| compound | space group | system | theory | remark | result |
|---|---|---|---|---|---|
| chalcopyrite MgSnP2 | - | +3.6% uniaxial strain along [110], other dimensions held | r²SCAN | - | mean nearest-neighbor separation 2.544 angstrom; shortest bond length from Mg to its first coordination sphere 2.570 angstrom; longest Mg bond length in the first coordination shell 2.602 angstrom |
| Mg2SSe | R-3m | -3% biaxial strain in the (0001) plane, other dimensions held | r²SCAN | - | mean nearest-neighbor separation 2.594 angstrom; shortest bond length from S to its first coordination sphere 2.577 angstrom; longest S bond length in the first coordination shell 2.577 angstrom |
| K2PtSe2 | Immm | on the lattice of K2PtS2 | r²SCAN | - | mean nearest-neighbor separation 2.767 angstrom; average nearest-neighbor distance at the 2-coordinate Se site 2.454 angstrom |
| W2V2SSe7 | P3m1 | on the lattice of W2Mo2SSe7 | r2SCAN+rVV10 | - | mean nearest-neighbor separation 2.487 angstrom; average nearest-neighbor distance at the 6-coordinate V site 2.456 angstrom |
| LaScN2 | R3m | on the lattice of YScN2 | r²SCAN | - | mean nearest-neighbor separation 2.327 angstrom; average nearest-neighbor distance at the 6-coordinate La site 2.467 angstrom |
| ZnAs | Pbca | -2.4% uniaxial strain along [010], other dimensions held | r²SCAN | - | mean nearest-neighbor separation 2.428 angstrom; shortest bond length from As to its first coordination sphere 2.418 angstrom; longest As bond length in the first coordination shell 2.653 angstrom |
| Ag2GeS2Te | Cmc2_1 | +1.5% shear strain between [010] and [001] | HSE06 | - | mean nearest-neighbor separation 2.386 angstrom; shortest bond length from S to its first coordination sphere 2.195 angstrom; longest S bond length in the first coordination shell 2.581 angstrom |
| Mo2WRu3Ni6 | C2/m | -3.6% biaxial strain in the (001) plane, other dimensions held | r²SCAN | - | mean nearest-neighbor separation 2.474 angstrom; shortest bond length from Ru to its first coordination sphere 2.475 angstrom; longest Ru bond length in the first coordination shell 2.591 angstrom |
| Na2SrPbCl6 | R3 | +2.25% shear strain between [11-20] and [1-100] | r²SCAN | - | mean nearest-neighbor separation 2.784 angstrom; shortest bond length from Sr to its first coordination sphere 2.885 angstrom; longest Sr bond length in the first coordination shell 2.933 angstrom |
| Lu2YBiO6 | R3 | on the lattice of Lu2BiSbO6 | r²SCAN | - | mean nearest-neighbor separation 2.228 angstrom; average nearest-neighbor distance at the 3-coordinate Y site 2.288 angstrom |
| Sc2Ga2AlN5 | R3m | on the lattice of In2Ga2AlN5 | r²SCAN | - | mean nearest-neighbor separation 1.982 angstrom; average nearest-neighbor distance at the 4-coordinate Sc site 2.082 angstrom |
| MoZn2Al | P4/mmm | +3% shear strain between [100] and [001] | r²SCAN | - | mean nearest-neighbor separation 2.661 angstrom; shortest bond length from Zn to its first coordination sphere 2.661 angstrom; longest Zn bond length in the first coordination shell 2.792 angstrom |
| CuGePS | R3m | +2.25% shear strain between [1-100] and [11-20] | r²SCAN | - | mean nearest-neighbor separation 2.216 angstrom; shortest bond length from Cu to its first coordination sphere 2.220 angstrom; longest Cu bond length in the first coordination shell 2.285 angstrom |
| CrSiTe3 | R-3 | +2.4% uniaxial strain along [1-100], other dimensions held | r2SCAN+D3(BJ) | - | mean nearest-neighbor separation 2.528 angstrom; shortest bond length from Si to its first coordination sphere 2.270 angstrom; longest Si bond length in the first coordination shell 2.534 angstrom |
| Mg2Sc2MoWO8 | C2/m | +1.5% uniaxial strain along [010], other dimensions held | HSE06 | not the ground state | mean nearest-neighbor separation 2.025 angstrom; shortest bond length from O to its first coordination sphere 1.969 angstrom; longest O bond length in the first coordination shell 2.149 angstrom |
| Ti2Rh4SiGe | Cmmm | +1.5% biaxial strain in the (001) plane, other dimensions held | PBEsol | - | mean nearest-neighbor separation 2.668 angstrom; shortest bond length from Si to its first coordination sphere 2.664 angstrom; longest Si bond length in the first coordination shell 2.814 angstrom |